Simulation summary

Hf₃Ta₂Ge₃ [P6₃/mcm], As at the Ge position, 1 of 12 replaced / DFT-HSE06 (remark: doubtful: it includes the strain energy of another functional's geometry) / substitution energy -0.13 eV
TiCu₃O₄(010) slab [Cm], thickness t = 5.9 Å / DFT-r2SCAN / ionization potential 5.61 eV
MgSeO₄(100) slab [I4̄], thickness t = 10.8 Å / DFT (LDA) / computed band gap 3.57 eV
TaV₃Mo₂Os₂ [Pn3̄m] / SevenNet-l3i5 (machine-learned potential) / energy of formation -0.34 eV per atom